Computed values

Crystal & Symmetry & System & Theory & Remark & Result & measured \\
\hline
Ga$_4$AlAs$_5$ & Imm2 & - & HSE06@PBE & - & calculated band gap 1.40 eV & Al0.2Ga0.8As (alloy, F-43m): band gap = 1.7 eV (film, host layers of quantum well solar cell) \\
wurtzite magnesium telluride & P6$_3$mc & (10$\bar{1}$0) plane strained biaxially by +3% & DFT-PBE & - & hole mass (harmonic mean over directions) 0.476 m_e; energy relative to the unstrained cell 9.901 meV/atom; mean in-plane stress, positive in tension 1.535 GPa & - \\
GaAl$_4$P$_5$ & Imm2 & - & GFN1-xTB (tight binding) & - & volume 21.6 Å³/atom & - \\
GaS (gallium(II) sulfide) & - & atomically thin sheet, uniaxial strain ε$_{yy}$ = +1%, y in-plane and ⊥ shortest lattice vector & RPBE & - & lowest optical phonon at the zone centre (negative if imaginary) 68.39 cm⁻¹ & - \\
MgInGe & F-43m & - & DFT (LDA) & - & formation energy -0.01 eV/atom & - \\
InOBr & Pmmn & - & vdW-DF-cx & - & volume 22.1 Å³/atom & - \\
cubic barium disilicide & - & - & DFT-PBE & - & calculated band gap 0.00 eV & BaSi2 (phase not stated): band gap = 1.3 eV (indirect, approximate) \\
KNaSe & F$\bar{4}$3m & constrained to the RbNaSe lattice & MACE-MPA-0 (machine-learned potential) & without LO-TO splitting & highest zone-center phonon 120 cm-1 & - \\
Al$_2$GaInSe$_6$ & Cm, #8 & (001) biaxial strain, ε = -1.2% & DFT-r2SCAN & - & energy relative to the unstrained cell 2.285 meV/atom; mean in-plane stress, positive in tension -1.028 GPa & - \\
ZnSe (zinc selenide) & P6$_3$/mmc & - & PBE+D3(BJ) & - & bulk modulus 81 GPa & ZnSe (F-43m): bulk modulus = 62.5 GPa \\
GaAl$_3$As$_4$ & Cm & - & revPBE+D3(BJ) & - & calculated smallest direct gap 1.176 eV & Ga0.25Al0.75As (alloy, F-43m): smallest direct gap = 2.42 eV (300 K, Schottky barrier photoresponse) \\
HfZrN2O & Cm & +1.5% biaxial strain in the (010) plane & DFT-PBEsol & doubtful: the k-points may have missed a band edge, or a crossing of bands & electron effective mass 1.82 m_e & - \\